{"compound": "TlAl2CAs", "space_group": "P4mm", "system": "+1% (001) biaxial strain", "method": "PBEsol", "remark": "doubtful", "DOS within ~0.2 eV of E_F [states/eV per atom]": 0.088}
{"compound": "FePtPdNi", "space_group": "R3m", "system": "+1% (10-10) biaxial strain", "method": "vdW-DF-cx", "DOS within ~0.2 eV of E_F [states/eV per atom]": 0.988, "mean magnitude of the group velocity on the Fermi surface [10⁵ m/s]": 3.477, "degree of spin polarisation around E_F [%]": -48.72, "largest local magnetic moment (spin contribution) [μB]": 2.821}
{"compound": "TiSnSe4", "system": "sheet", "method": "rSCAN", "DOS within ~0.2 eV of E_F [states/eV per atom]": 0.192}
{"compound": "MgSiSe3", "system": "sheet", "method": "r2SCAN+SOC", "DOS within ~0.2 eV of E_F [states/eV per atom]": 0.318}
{"compound": "AuBi3", "space_group": "Fm-3m", "method": "PBEsol", "remark": "doubtful", "DOS within ~0.2 eV of E_F [states/eV per atom]": 0.666, "mean magnitude of the group velocity on the Fermi surface [10⁵ m/s]": 7.391}
{"compound": "NbMoS4", "space_group": "Cm", "system": "in the NbMoSe4 lattice", "method": "rVV10", "DOS within ~0.2 eV of E_F [states/eV per atom]": 0.465}
{"compound": "La2AlRuO6", "space_group": "P4/mmm", "system": "under 6 GPa", "method": "LDA", "DOS within ~0.2 eV of E_F [states/eV per atom]": 0.336}
{"compound": "GePb3C3Sn", "space_group": "Pm", "system": "+2% (100) biaxial strain, out-of-plane dimension fixed", "method": "LAK", "DOS within ~0.2 eV of E_F [states/eV per atom]": 0.160}
{"compound": "Mo4Re", "space_group": "C2/m", "method": "PBEsol", "DOS within ~0.2 eV of E_F [states/eV per atom]": 0.823}
{"compound": "TaSbSe5", "space_group": "I4mm", "method": "LDA", "DOS within ~0.2 eV of E_F [states/eV per atom]": 0.441}
{"compound": "NdZn2Ge2", "space_group": "I4/mmm", "system": "under 0.5 GPa", "method": "PBE", "DOS within ~0.2 eV of E_F [states/eV per atom]": 1.419, "degree of spin polarisation around E_F [%]": 70.18, "largest local magnetic moment (spin contribution) [μB]": 3.166}
{"compound": "Sb2GaP2As", "space_group": "P3m1", "system": "in the In2GaP2As lattice", "method": "r²SCAN", "DOS within ~0.2 eV of E_F [states/eV per atom]": 0.402}
{"compound": "dhcp La", "space_group": "P63/mmc", "method": "RPBE", "DOS within ~0.2 eV of E_F [states/eV per atom]": 1.598}
{"compound": "TiTaSi2", "space_group": "P-6m2", "system": "+2.25% shear strain between [11-20] and [0001]", "method": "rev-vdW-DF2", "DOS within ~0.2 eV of E_F [states/eV per atom]": 0.447, "mean magnitude of the group velocity on the Fermi surface [10⁵ m/s]": 6.220, "E_strain [meV per atom]": 2.824, "shear stress σ_s [GPa]": 2.588}
{"compound": "In2Te3", "space_group": "P3m1", "method": "PBE", "DOS within ~0.2 eV of E_F [states/eV per atom]": 0.358}
{"compound": "Cs2TaBiS6", "space_group": "Fm-3m", "method": "LDA", "DOS within ~0.2 eV of E_F [states/eV per atom]": 0.737}
{"compound": "rutile TaO2", "space_group": "P42/mnm", "method": "LDA", "DOS within ~0.2 eV of E_F [states/eV per atom]": 0.396}
{"compound": "AlWMo2", "space_group": "P2/m", "system": "-1.6% (100) biaxial strain", "method": "SCAN", "DOS within ~0.2 eV of E_F [states/eV per atom]": 0.643, "mean magnitude of the group velocity on the Fermi surface [10⁵ m/s]": 4.407}
{"compound": "SnNbTe4", "space_group": "P-6m2", "method": "optB88-vdW", "DOS within ~0.2 eV of E_F [states/eV per atom]": 0.958}
{"compound": "Fe6GaSn", "space_group": "P-6m2", "system": "under 2.5 GPa", "method": "PBE", "DOS within ~0.2 eV of E_F [states/eV per atom]": 0.572, "degree of spin polarisation around E_F [%]": -26.04, "largest local magnetic moment (spin contribution) [μB]": 2.227}
{"compound": "VWO5", "space_group": "I4mm", "method": "rSCAN", "DOS within ~0.2 eV of E_F [states/eV per atom]": 0.319}
{"compound": "TiWN2", "space_group": "P-6m2", "system": "+2% biaxial strain in the (0001) plane", "method": "PBE", "remark": "doubtful: the average over energy may be far from the value at the Fermi level itself, and can even change the other way", "DOS within ~0.2 eV of E_F [states/eV per atom]": 0.460}
{"compound": "cubic LaTiO3", "space_group": "Pm-3m", "method": "r²SCAN", "DOS within ~0.2 eV of E_F [states/eV per atom]": 0.398}
{"compound": "NbZrTaS6", "space_group": "P3m1", "method": "r²SCAN", "DOS within ~0.2 eV of E_F [states/eV per atom]": 0.265}
{"compound": "CuSnAl", "space_group": "Fmmm", "method": "r2SCAN+rVV10", "DOS within ~0.2 eV of E_F [states/eV per atom]": 0.344}
{"compound": "NbWO5", "space_group": "I4mm", "system": "under 4 GPa", "method": "r²SCAN", "DOS within ~0.2 eV of E_F [states/eV per atom]": 0.263}
{"compound": "orthorhombic PtSi", "space_group": "Pnma", "system": "at 6 GPa", "method": "r²SCAN", "DOS within ~0.2 eV of E_F [states/eV per atom]": 0.218}
{"compound": "HfZr4C2N3", "space_group": "R-3m", "method": "PBEsol", "DOS within ~0.2 eV of E_F [states/eV per atom]": 0.247}
{"compound": "TaIrCo2", "space_group": "P4/mmm", "system": "+2.25% shear strain between [110] and [001]", "method": "r²SCAN", "DOS within ~0.2 eV of E_F [states/eV per atom]": 0.635, "mean magnitude of the group velocity on the Fermi surface [10⁵ m/s]": 3.400, "E_strain [meV per atom]": 4.073, "shear stress σ_s [GPa]": 4.524}
{"compound": "WNb2C3", "space_group": "P-3m1", "method": "rev-vdW-DF2", "DOS within ~0.2 eV of E_F [states/eV per atom]": 0.415}
{"compound": "BaAl4", "space_group": "I4/mmm", "system": "-4.5% (100) biaxial strain, out-of-plane dimension fixed", "method": "PBE", "DOS within ~0.2 eV of E_F [states/eV per atom]": 0.271, "E_strain [meV per atom]": 44.34, "mean in-plane stress σ_∥ (positive = tensile) [GPa]": -7.392}
{"compound": "SnP3", "space_group": "R-3m", "system": "under 2 GPa", "method": "WC", "DOS within ~0.2 eV of E_F [states/eV per atom]": 0.237}